{"compound": "Mn₂CsSbCl₈", "space_group": "R32", "method": "HSE06", "size of the largest magnetic moment inside any manganese atomic sphere [μ_B]": 4.27}
{"compound": "TiNi6Zn", "space_group": "P4/mmm", "method": "r²SCAN", "width of the hyperbolic frequency range [eV]": 0.00, "average interband ε₂ between 800 and 2500 nm": 48}
{"compound": "Bi₂TlNa₂Rb₃", "space_group": "P3m1", "method": "r²SCAN+rVV10 shifted to the HSE06 gap", "real part of the refractive index at 589 nm with the electric field perpendicular to c": 3.38, "index of refraction along c at a wavelength of 589 nm": 2.84}
{"compound": "VCr3Al", "space_group": "Cm", "method": "r²SCAN", "average QTAIM atomic volume of V [Å^3]": 12.2, "average QTAIM atomic volume of Cr [Å^3]": 14.0, "average QTAIM atomic volume of Al [Å^3]": 12.9}